DFT results

- tetragonal BaSr$_2$GaO (space group #123): r2SCAN+rVV10 formation energy per atom -1.37 eV per atom
- triclinic LiC$_5$H$_3$O$_2$N$_4$·2H$_2$O (space group #1): r2SCAN+rVV10 shifted to the HSE06 gap lowest photon energy with direct absorption coefficient α$_{dir}$ ≥ 1 μm⁻¹ 4.46 eV, computed optical absorption onset relative to E$_g$ 0.17 eV, lowest photon energy with direct absorption coefficient α$_{dir}$ ≥ 10 μm⁻¹ 4.49 eV, direct optical absorption coefficient α at λ = 589 nm 0.00 per μm, ideal PCE at 0.5 μm absorber thickness (direct transitions only) 0.0 %
- monoclinic Cs$_3$SmF$_6$ (space group #12): r²SCAN mean atomic volume 24.6 Å³/atom
- monoclinic Na$_5$P$_3$O$_{10}$ (sodium tripolyphosphate) (space group #15): r²SCAN band-gap shift per unit pressure 107 meV/GPa, computed ∂E$_g$/∂(ln V) -4.49 eV, computed direct band gap deformation potential ∂E$_g$,dir/∂ln V -4.64 eV, inverse volume compressibility 42.0 GPa
- monoclinic Na$_3$Sr$_2$RuO$_6$ (space group #12): r²SCAN formation energy per atom -2.03 eV per atom
- CaMg2Au2Al2 (space group R-3m): r²SCAN ρλ along the worst axis 15.4 ×10⁻¹⁶ Ω m²
- orthorhombic CsLiHfS$_3$ (space group #63): HSE06 computed electronic band gap 2.50 eV
- monoclinic Co$_2$Ni$_2$Rh (space group #12): r²SCAN optical dielectric constant (real part, 633 nm) -12, imaginary part of the dielectric function at 633 nm 26
- rhombohedral MnSc$_3$S$_6$ (space group #146): r²SCAN magnetic polarization J 0.23 T, spin polarization at the Fermi level 100 %
- CaAgSn2 (space group I4/mmm): r²SCAN (remark: metallic, and in good metals electrons carry most of the heat) bulk-to-shear modulus ratio 2.26, longitudinal sound velocity 3.58 km s⁻¹, transverse elastic wave velocity v$_t$ 1.89 km s⁻¹, Debye sound velocity v$_D$ 2.11 km s⁻¹, θ$_{Debye}$ 217 K, minimum phonon thermal conductivity 0.49 W m-1 K-1
- CsTm(SeO3)Cl2 (space group P21/c): r2SCAN shifted to the HSE06 gap (remark: 4f levels left out) lowest photon energy with direct absorption coefficient α$_{dir}$ ≥ 1 μm⁻¹ 6.03 eV, computed optical absorption onset relative to E$_g$ 0.05 eV, lowest photon energy with direct absorption coefficient α$_{dir}$ ≥ 10 μm⁻¹ 6.42 eV, direct optical absorption coefficient α at λ = 589 nm 0.00 per μm, ideal PCE at 0.5 μm absorber thickness (direct transitions only) 0.0 %
- Ba2LaF8 (space group Immm): HSE06 computed electronic band gap 0.29 eV
- La2Ni5Si4 (space group Fmmm): r²SCAN shortest Ni–Si bond length 2.26 angstrom, shortest La–Ni bond length 3.16 angstrom
- monoclinic Sb$_3$O$_4$F (space group #14): r²SCAN VB1–VB2 splitting 0.00 eV
- cubic Y$_2$CoIr (space group #225): r²SCAN mean Bader charge on yttrium atoms 1.58 e, mean Bader charge on cobalt atoms -0.87 e, mean Bader charge on iridium atoms -2.29 e
- BiZn2O2(PO4) (space group Pnma): r²SCAN n(P 3p) per atom summed over filled states 1.0, normalized first moment of the occupied P 3p projected density of states about the VBM -5.91 eV, n(O 2p) per atom summed over filled states 5.1, normalized first moment of the occupied O 2p projected density of states about the VBM -3.43 eV
- orthorhombic Ti$_4$RuIr$_3$ (space group #69): r²SCAN average Bader volume of Ti 8.9 Å^3, average Bader volume of Ru 18.7 Å^3, average Bader volume of Ir 21.2 Å^3
- RbH2SeI (space group Pmma): r2SCAN+rVV10 normalized first moment of the occupied I 5p projected density of states about the VBM -0.59 eV
- hexagonal YPd$_2$Ga$_3$ (space group #191): r²SCAN bare conduction-electron plasma energy E$_p$ 5.62 eV, ħω of the lowest plasmon 14.17 eV, localized surface plasmon resonance quality factor −ε$_1$/ε$_2$ at 633 nm 0.19, absorptance averaged over the solar spectrum in the opaque limit 39 %, visible transmittance T$_{vis}$ at a film thickness of 10 nm 32 %, width of the energy range where the principal components of Re ε differ in sign 0.00 eV
- triclinic C$_3$H$_{10}$ClN$_3$S (space group #2): r2SCAN+rVV10 bulk modulus 19 GPa
- hexagonal ScHfSnC (space group #186): r²SCAN n(Sc 3d) per atom summed over filled states 1.8, DOS-weighted average of E − E$_F$ over occupied Sc 3d states -2.32 eV, n(Hf 5d) per atom summed over filled states 2.9, n(Sn 5s) per atom summed over filled states 1.5, DOS-weighted average of E − E$_F$ over occupied Sn 5s states -7.42 eV, n(Sn 5p) per atom summed over filled states 2.8
- cubic Th$_7$Pb (space group #225): r²SCAN shortest Th–Pb bond length 3.53 angstrom, closest Th–Th contact distance 3.53 angstrom
- orthorhombic TlTaS$_3$ (space group #62): r²SCAN electron DOS effective mass 2.1 m_0, conduction band effective density of states N$_c$ at 300 K 7.4e+19 per cm³, E$_{CB2}$ − E$_{CB1}$ 0.00 eV, effective hole mass 1.3 m_0, valence-band density-of-states effective mass 1.6 m_0, hole effective density of states (Nv) at 300 K 5.2e+19 per cm³
- rhombohedral Ba$_3$SrPd$_8$ (space group #160): r²SCAN density of electronic states at ε$_F$ 0.28 per eV per atom